Simulation summary

Formula	Case	Functional	Remark	log10 of net reaction events per site per second at 150 °C, disregarding competing reactions	log10 of net reaction events per site per second at 250 °C, disregarding competing reactions	log10 of net reaction events per site per second at 350 °C, disregarding competing reactions
methyl-terminated amorphous SiO₂ with residual OH (2.8 Si-CH₃ and 1.4 OH per nm²), a model of SiOCH	reaction O-H* + Ta(NtBu)(NMe2)3 → O-Ta(NtBu)(NMe2)2* + HNMe2 (Ta(NtBu)(NMe2)3 = (tert-butylimido)tris(dimethylamido)tantalum) at a full inhibitor layer of (dimethylamino)trimethylsilane (bound by SiMe3(NMe2) + H* → SiC3H9* + C2H7N; 0.7 per nm²), surface cell area 1.45 nm², p = 10 Pa	transition-state theory on HSE06-D3(BJ)//r2SCAN+rVV10	not checked against measurements; one patch of a glass that a learned potential made; the slab may have a lower form; with estimated vibrations	1.1	0.3	-0.3